compound; space group; case; theory; remark; result
PdAu4Ag3 intermetallic; I4/mmm, no. 139; -; HSE12s; -; DOS near E_F (about ±0.2 eV) 0.253 states/eV per atom
NiFe intermetallic; -; (110)-cut slab, thickness ≈ 10 Å, indexed as {110} in the underlying cubic cell, Co substituted for the outermost Fe; HSE; -; "DOS near E_F (about ±0.2 eV) 0.281 states/eV per atom; degree of spin polarisation around E_F 9.38 %; largest atomic spin magnetic moment 3.318 Bohr magnetons"
V6Mo2Mn intermetallic; C2/m, no. 12; (001) surface plane, 6.3 Å slab; GGA-PBEsol; -; DOS near E_F (about ±0.2 eV) 1.179 states/eV per atom
BaPtGa3 intermetallic; I4mm, no. 107; (100) surface plane, 6.7 Å slab; optB88-vdW; -; DOS near E_F (about ±0.2 eV) 0.657 states/eV per atom
Pt2SnBi intermetallic; P-6m2, no. 187; -; r2SCAN+SOC; -; "DOS near E_F (about ±0.2 eV) 0.395 states/eV per atom; average v_F 7.941 10⁵ m/s"
Pu2Ni2Sn; P4/mbm; -; GGA-PBEsol; not the ground state; "DOS near E_F (about ±0.2 eV) 3.065 states/eV per atom; degree of spin polarisation around E_F 83.84 %; largest atomic spin magnetic moment 4.610 Bohr magnetons"
SrIn8; I4/mmm; (100) surface, 19.6 Å film; BEEF-vdW; doubtful: the cells may differ in a second way, such as a distortion that only some of them made, so their differences needn't come from the stated change; DOS near E_F (about ±0.2 eV) 0.517 states/eV per atom
HfTa2TiSe8 (hafnium tantalum titanium selenide); Cm, no. 8; ultrathin sheet, 2-layer-thick film; r2SCAN+D3(BJ); -; DOS near E_F (about ±0.2 eV) 0.433 states/eV per atom